Simulation summary

DFT-PBEsol predicts that the SrCuMnSe₃ (010) surface (P2₁/m, No. 11) (t_film = 5.9 Å) has an average nearest-neighbor distance of 2.485 Å, a slab thickness d between the centres of the outermost atoms of 4.744 Å and a shortest interatomic distance of 2.319 Å.
DFT-PBEsol predicts that a Bi atom occupying a Ge lattice site (site 1 of 2) in Pd₂Ge (P31m, No. 157) (substitution level 1/9) (remark: doubtful: it relaxed to a cell whose proportions differ from the given one's by over 8%) has a D(E) averaged from about 0.4 eV below to about 0.4 eV above E_F of 0.233 states/eV per atom.
r2SCAN+SOC predicts that the In₂BSb₃ (100) surface (I-4m2, No. 119) (t_film = 8.5 Å) has a work function φ of 4.29 eV.
DFT-PBEsol gives the KNaCdSnS₄ (100) surface (I-4, No. 82) (t_film = 10.5 Å) an ionization potential (IP) of 6.07 eV.
DFT-PBEsol gives Lu substituting for Ti in cubic TiS2 (Fd-3m) (1 in 16) a calculated HOMO-LUMO energy gap ΔE_HL of 0.000 eV.
DFT-r2SCAN gives a neutral Ni monovacancy (site 2 of 3) in PtNi₃ (Cmmm, No. 65) (Ni-rich limit, 32-atom supercell) a ΔE_f of 1.33 eV.
DFT-PBEsol gives RhCo (I4₁/amd, No. 141) a longitudinal wave velocity of the polycrystalline aggregate of 5.901 km s⁻¹, an aggregate shear-wave velocity V_S of 3.305 km s⁻¹ and a θ_D from the mean sound velocity of 477.9 K.
SOGGA gives Ba₃Pd₃Cu (C2/m, No. 12) a calculated electronic band gap of 0.00 eV.
DFT-r2SCAN gives Pd substituting for W in hexagonal WSi2 (P6222) (1 in 9) a lattice parameter a of 4.604 Å, a unit cell dimension c of 6.602 Å, an average distance from the impurity site to the 10 nearest atoms of 2.649 Å and a relative change in mean atomic volume of 1.297 %.
LDA+U predicts that zircon-type ScAsO4 (I41/amd) has a conduction-band effective mass of 0.54 mₑ.
DFT-PBEsol predicts that a neutral Ni monovacancy in SrNi₂Ge (P6₃/mmc, No. 194) (supercell size: 32 atoms) has a D(E) averaged from about 0.4 eV below to about 0.4 eV above E_F of 0.612 states/eV per atom.
PET-OMAD-S (machine-learned potential) gives the In₃GaPAs₃ (11-20) surface (P3m1, No. 156) (t_film = 8.4 Å) a surface energy per unit area of 0.50 J m-2.
DFT (LDA) gives a neutral In monovacancy (site 1 of 2) in CsLaIn₂Br₆ (R3, No. 146) (supercell size: 30 atoms) (remark: doubtful) a net spin magnetic moment per cell of 0.000 μB and a maximum site-projected spin moment of 0.000 μB.
DFT-PBEsol gives neutral Rh on the Bi site (site 3 of 4) in Y₄Rh₃Bi₈ (P-4m2, No. 115) (relative to the pure elements, supercell of 30 atoms) (remark: doubtful) a ΔE_f of 2.07 eV.
DFT-PBEsol gives CoNi₂AuN (P2/m, No. 10) a D(E) averaged from about 0.4 eV below to about 0.4 eV above E_F of 1.132 states/eV per atom, a near-E_F spin polarization of -42.26 % and a maximum site-projected spin moment of 1.302 μB.
DFT-PBEsol gives the YLuS₃ (110) surface (Cmcm, No. 63) (t_film = 10.7 Å) an electron affinity (EA) of 4.57 eV.
DFT-HSE06 gives an Y atom occupying a Ca lattice site in BaCaS₂ (P6₃/mmc, No. 194) (substitution level 1/8) a calculated HOMO-LUMO energy gap ΔE_HL of 0.000 eV.
DFT-PBEsol predicts that the BaNiSb (001) surface (P2₁3, No. 198) (t_film = 13.6 Å) has a surface energy per unit area of 0.70 J m-2.
DFT-HSE06 predicts that the (100) surface of Fe4Pt4Ni (I4/mmm) (8.1 Å film) has a work function φ of 4.48 eV.
DFT-r2SCAN predicts that an Ir atom occupying a Ru lattice site (site 2 of 3) in La₂Ru₃CoGa₄ (C222, No. 21) (substitution level 1/9) has a ΔE_sub of -1.00 eV.
DFT-HSE06 gives the W₂Co₃Pt₄ (110) surface (C2/m, No. 12) (t_film = 10.3 Å) (remark: doubtful) a work function φ of 4.40 eV.
DFT-HSE06 gives the Ba₂Cu₂Cd₂S₅ (100) surface (C2/m, No. 12) (t_film = 13.2 Å) an electron affinity (EA) of 2.19 eV.
DFT (LDA) gives an Ir atom occupying an Al lattice site in PdAl (P2₁3, No. 198) (substitution level 1/16) (remark: doubtful: it includes the strain energy of another functional's geometry) a ΔE_sub of 2.87 eV.
MS0 gives a neutral Cl monovacancy in GdH₂O₂Cl (P2₁/m, No. 11) (supercell size: 24 atoms) a net spin magnetic moment per cell of 27 μB and a maximum site-projected spin moment of 6.784 μB.
DFT-r2SCAN gives the Cr₄Ni (010) surface (Fmmm, No. 69) (t_film = 5.8 Å) (remark: doubtful) a near-E_F spin polarization of 5.59 % and a maximum site-projected spin moment of 2.966 μB.
DFT-PBEsol gives the In₂Se (11-20) surface (P-3m1, No. 164) (t_film = 8.1 Å) a D(E) averaged from about 0.2 eV below to about 0.2 eV above E_F of 0.072 states/eV per atom.
DFT-r2SCAN predicts that the TaAlSi (0001) surface (P3₂12, No. 153) (t_film = 6.7 Å) has a work function φ of 3.98 eV.
DFT-r2SCAN predicts that Nb₅CoRu₅Pt (Imm2, No. 44) has a ρ of 11.10 g/cm3, an average nearest-neighbor distance of 2.603 Å, a lattice parameter a of 4.307 Å, a length of lattice vector b of 12.83 Å, a unit cell dimension c of 6.626 Å and a mean separation ⟨d⟩ between ruthenium and its 13 closest neighbors of 2.851 Å.
DFT-PBEsol gives BaSn3O4 (P-62c) a modulus of rigidity (Hill average) of 21.68 GPa, a Young's modulus (Voigt–Reuss–Hill average) of 55.36 GPa, an elastic modulus C11 of 54.08 GPa and an elastic modulus C12 of 33.67 GPa.
SevenNet-l3i5 (machine-learned potential) gives a neutral Te monovacancy in K₂ZnTe₂ (C2/c, No. 15) (relative to the pure elements, supercell of 30 atoms) a ΔE_f of 2.20 eV.
DFT-r2SCAN gives In₂GaSb₃ (C2/m, No. 12) a D(E) averaged from about 0.4 eV below to about 0.4 eV above E_F of 0.339 states/eV per atom.
DFT-r2SCAN predicts that a neutral Cr-on-Nb antisite in Nb2MoCrN4 (C2/m) (32-atom cell, from the pure elements) (remark: doubtful) has a ΔE_f of 1.94 eV.